Computed values

Formula  Symmetry  System  Functional  Result  experiment
(1 1 -1)-oriented Sr2MgTeO6 surface  C2/m  -  r2SCAN+rVV10  surface energy σ 1.59 J/m^2  -
silver indium molybdate  C2  -  HSE06  theoretical energy gap 1.84 eV  AgInMo2O8 (phase not stated): optical gap = 2.25 eV (powder, nanostructure, hydrothermal nanosheets, from absorption edge, UV-vis diffuse reflectance)
(1 0 1)-oriented CaNi5Zn7 surface  Imm2  nonmagnetic calculation  r²SCAN  surface energy σ 1.42 J/m^2  -
Dy4Hg  I4/mmm  -  r²SCAN  formation energy -0.23 eV atom⁻¹  -
(1 0 -1)-oriented Sr3Ga2O6 surface  P1  -  r2SCAN+rVV10  surface energy σ 1.20 J/m^2  -
PuNi3-type YNi3  -  neutral yttrium monovacancy  r²SCAN  net magnetic moment of the vacancy supercell relative to the pristine supercell 1.15 Bohr magnetons  -
BaIrIn2  Cmcm  -  r²SCAN  volumetric mass density 8.82 g/cm^3; energy above the lowest-energy combination of other phases -3 meV per atom; E_coh per atom 3.98 eV atom⁻¹; density of states at the Fermi energy 0.48 per eV per atom  -
ZrNbCu  P4/nmm  -  r²SCAN  theoretical energy gap 0.00 eV  -
Ba4MnTiO8  Cmmm  -  r2SCAN+U  theoretical Eg^dir 1.62 eV  -
Cd2TeS  Pna2_1  -  HSE06  theoretical energy gap 1.83 eV  -
(1 1 1)-oriented nickel disilicide surface  Fm-3m  -  r²SCAN  molecular H2O adsorption energy (DFT, r2SCAN) -0.26 eV  -
FeNi5Al2  Cmmm  -  r²SCAN  average volume per atom 11.2 A^3/atom  -